Computed values

antiperovskite Sr3NSb (space group Pm-3m) by PET-MAD-S 1.6 (machine-learned potential) → average lattice thermal conductivity at room temperature 2.529 W m⁻¹ K⁻¹, average lattice thermal conductivity of the isotopically pure crystal at room temperature 2.536 W m⁻¹ K⁻¹